{"compound": "Si3CGe2", "space_group": "No. 156", "system": "tin dopant on a germanium site (Sn_Ge) (site 1 of 2), 1 in 8", "method": "DFT-r2SCAN", "electronic DOS in a window of about ±0.4 eV centered on the Fermi energy [states/eV per atom]": 0.125}
{"compound": "FeGa5", "space_group": "No. 140", "system": "silicon dopant on a gallium site (Si_Ga) (2-fold site), 1 in 20", "method": "DFT-PBEsol", "remark": "doubtful", "M_tot per cell [Bohr magnetons]": 1.045}